rhombohedral Ga6PAs5 (#146) | HSE06 | photon energy at which the absorption coefficient reaches 10 μm⁻¹: 2.820 eV | 589 nm reflectivity: 29.00 % | refractive index at a wavelength of 589 nm: 3.327 | extinction coefficient k at 589 nm: 0.149 | refractive index at a wavelength of 193 nm: 1.945 | extinction coefficient k at 193 nm: 3.028
monoclinic CaNbVO6 (calcium niobium vanadium oxide) (#8), applied [010]–[100] shear of +4.5% | PBEsol | photon energy at which the absorption coefficient reaches 10 μm⁻¹: 2.752 eV | refractive index at a wavelength of 589 nm: 2.624 | extinction coefficient k at 589 nm: 0.000 | refractive index at a wavelength of 193 nm: 1.885
rhombohedral CsRb2Au3Sb2 (cesium rubidium gold antimonide) (#166), cell parameters taken from CsK2Au3Sb2 | HSE12 | photon energy at which the absorption coefficient reaches 10 μm⁻¹: 2.287 eV | 589 nm reflectivity: 33.62 % | refractive index at a wavelength of 589 nm: 3.744 | extinction coefficient k at 589 nm: 0.234 | refractive index at a wavelength of 193 nm: 1.274 | extinction coefficient k at 193 nm: 1.310
Mg6TiO8 (Fm-3m) | PBEsol | photon energy at which the absorption coefficient reaches 10 μm⁻¹: 3.763 eV | 589 nm reflectivity: 10.87 % | refractive index at a wavelength of 589 nm: 1.984 | extinction coefficient k at 589 nm: 0.000 | refractive index at a wavelength of 193 nm: 2.186 | extinction coefficient k at 193 nm: 0.451
rhombohedral MgZn5Se6 (magnesium zinc selenide) (#155) | HSE06 | photon energy at which the absorption coefficient reaches 10 μm⁻¹: 3.346 eV | 589 nm reflectivity: 20.52 % | refractive index at a wavelength of 589 nm: 2.654 | extinction coefficient k at 589 nm: 0.063 | refractive index at a wavelength of 193 nm: 2.103 | extinction coefficient k at 193 nm: 2.039
cubic silver phosphate, uniaxial [001] strain of +0.8% | PBEsol | photon energy at which the absorption coefficient reaches 10 μm⁻¹: 3.620 eV | 589 nm reflectivity: 15.44 % | refractive index at a wavelength of 589 nm: 2.276 | extinction coefficient k at 589 nm: 0.186 | refractive index at a wavelength of 193 nm: 1.812 | extinction coefficient k at 193 nm: 0.981; vs experiment: unstrained Ag3PO4 (cubic H2_1, P-43n): refractive index = 1.975 (at 589 nm)
rhombohedral antimony trisulfide (#167), pressurized to 1.5 GPa | HSEsol | photon energy at which the absorption coefficient reaches 10 μm⁻¹: 2.226 eV | 589 nm reflectivity: 38.56 % | refractive index at a wavelength of 589 nm: 4.273 | extinction coefficient k at 589 nm: 0.126 | refractive index at a wavelength of 193 nm: 1.267 | extinction coefficient k at 193 nm: 2.504; vs experiment: Sb2S3 (amorphous) at ambient pressure: refractive index = 3.148 (at 633 nm, ellipsometry)
monoclinic Pt2Sn2S3Se5 (#6), cell parameters taken from Ti2Pt2S3Se5 | HSE06 | photon energy at which the absorption coefficient reaches 10 μm⁻¹: 2.039 eV | 589 nm reflectivity: 43.97 % | refractive index at a wavelength of 589 nm: 4.846 | extinction coefficient k at 589 nm: 0.649 | refractive index at a wavelength of 193 nm: 2.567 | extinction coefficient k at 193 nm: 1.951
tetragonal K2CuAuCl6 (potassium copper gold chloride) (#139) | AM05 | photon energy at which the absorption coefficient reaches 10 μm⁻¹: 0.446 eV | refractive index at a wavelength of 589 nm: 1.065 | extinction coefficient k at 589 nm: 1.057 | refractive index at a wavelength of 193 nm: 1.965 | extinction coefficient k at 193 nm: 0.352
tetragonal calcium hydride fluoride (#93) | SCAN+rVV10 | photon energy at which the absorption coefficient reaches 10 μm⁻¹: 4.188 eV | 589 nm reflectivity: 7.170 % | refractive index at a wavelength of 589 nm: 1.731 | extinction coefficient k at 589 nm: 0.000 | refractive index at a wavelength of 193 nm: 2.096 | extinction coefficient k at 193 nm: 0.623
monoclinic ordered Ti0.5Zr0.5O2 (#12), uniaxial [001] strain of -3% | PBEsol | photon energy at which the absorption coefficient reaches 10 μm⁻¹: 3.432 eV | 589 nm reflectivity: 18.12 % | refractive index at a wavelength of 589 nm: 2.483 | extinction coefficient k at 589 nm: 0.000 | refractive index at a wavelength of 193 nm: 2.114 | extinction coefficient k at 193 nm: 1.090; vs experiment: Ti0.5Zr0.5O2 (Pbcn): refractive index = 2.2 (film, at 500 nm)
trigonal H2Ca2O3 (#164), uniaxial [11-20] strain of +0.8% | ωB97X | photon energy at which the absorption coefficient reaches 10 μm⁻¹: 11.08 eV | 589 nm reflectivity: 4.049 % | refractive index at a wavelength of 589 nm: 1.504 | extinction coefficient k at 589 nm: 0.000 | refractive index at a wavelength of 193 nm: 1.569 | extinction coefficient k at 193 nm: 0.000
rhombohedral CsICl6 (#148) | r2SCAN | photon energy at which the absorption coefficient reaches 10 μm⁻¹: 2.724 eV | 589 nm reflectivity: 19.02 % | refractive index at a wavelength of 589 nm: 2.547 | extinction coefficient k at 589 nm: 0.000 | refractive index at a wavelength of 193 nm: 0.938 | extinction coefficient k at 193 nm: 0.000
InGa4AlAs6 (Pmm2), on the lattice of InGa4AlP6 | r2SCAN | photon energy at which the absorption coefficient reaches 10 μm⁻¹: 2.660 eV | 589 nm reflectivity: 32.56 % | refractive index at a wavelength of 589 nm: 3.656 | extinction coefficient k at 589 nm: 0.086 | refractive index at a wavelength of 193 nm: 1.817 | extinction coefficient k at 193 nm: 2.844
trigonal AlCsSe2O8 (#164), pressurized to 8 GPa | HSE06 | photon energy at which the absorption coefficient reaches 10 μm⁻¹: 6.746 eV | 589 nm reflectivity: 6.313 % | refractive index at a wavelength of 589 nm: 1.671 | extinction coefficient k at 589 nm: 0.000 | refractive index at a wavelength of 193 nm: 1.965 | extinction coefficient k at 193 nm: 0.025
trigonal HfSrN2O8 (#147) | HSE06 | photon energy at which the absorption coefficient reaches 10 μm⁻¹: 5.867 eV | 589 nm reflectivity: 9.019 % | refractive index at a wavelength of 589 nm: 1.858 | extinction coefficient k at 589 nm: 0.000 | refractive index at a wavelength of 193 nm: 2.249 | extinction coefficient k at 193 nm: 0.420
α-selenium dioxide | mBEEF | photon energy at which the absorption coefficient reaches 10 μm⁻¹: 4.385 eV | 589 nm reflectivity: 13.13 % | refractive index at a wavelength of 589 nm: 2.136 | extinction coefficient k at 589 nm: 0.000 | refractive index at a wavelength of 193 nm: 1.884 | extinction coefficient k at 193 nm: 1.177; vs experiment: refractive index = 1.76 (at 589 nm)
triclinic LaY5Sc2O12 (lanthanum yttrium scandium oxide) (#1), pressurized to 3 GPa | r2SCAN | photon energy at which the absorption coefficient reaches 10 μm⁻¹: 5.468 eV | 589 nm reflectivity: 11.50 % | refractive index at a wavelength of 589 nm: 2.026 | extinction coefficient k at 589 nm: 0.000 | refractive index at a wavelength of 193 nm: 2.711 | extinction coefficient k at 193 nm: 0.783
rhombohedral K2NaYCl6 (potassium sodium yttrium chloride) (#148), biaxially strained by +3% in the (0001) plane | r2SCAN | photon energy at which the absorption coefficient reaches 10 μm⁻¹: 5.940 eV | 589 nm reflectivity: 6.373 % | refractive index at a wavelength of 589 nm: 1.675 | extinction coefficient k at 589 nm: 0.000 | refractive index at a wavelength of 193 nm: 2.128 | extinction coefficient k at 193 nm: 0.871
orthorhombic Al3InAs3P (#38), applied [100]–[001] shear of +4.5% | HSE06 | photon energy at which the absorption coefficient reaches 10 μm⁻¹: 3.150 eV | 589 nm reflectivity: 26.74 % | refractive index at a wavelength of 589 nm: 3.142 | extinction coefficient k at 589 nm: 0.019 | refractive index at a wavelength of 193 nm: 1.930 | extinction coefficient k at 193 nm: 2.808
trigonal Zn2PbSrO2S2 (#156) | HSE06 | photon energy at which the absorption coefficient reaches 10 μm⁻¹: 4.020 eV | 589 nm reflectivity: 17.06 % | refractive index at a wavelength of 589 nm: 2.407 | extinction coefficient k at 589 nm: 0.000 | refractive index at a wavelength of 193 nm: 2.357 | extinction coefficient k at 193 nm: 1.487
trigonal AgRbSiCl6 (#149), pressurized to 4 GPa | DD-r²SCANH | photon energy at which the absorption coefficient reaches 10 μm⁻¹: 8.144 eV | 589 nm reflectivity: 6.566 % | refractive index at a wavelength of 589 nm: 1.689 | extinction coefficient k at 589 nm: 0.000 | refractive index at a wavelength of 193 nm: 1.862 | extinction coefficient k at 193 nm: 0.014
tetragonal Sn5S2SeTe2 (#107) | LAK (remark: doubtful) | photon energy at which the absorption coefficient reaches 10 μm⁻¹: 0.844 eV
Ca2Bi2O7 (C2/m) | PBEsol | photon energy at which the absorption coefficient reaches 10 μm⁻¹: 1.728 eV | 589 nm reflectivity: 22.94 % | refractive index at a wavelength of 589 nm: 2.338 | extinction coefficient k at 589 nm: 0.997 | refractive index at a wavelength of 193 nm: 2.192 | extinction coefficient k at 193 nm: 0.521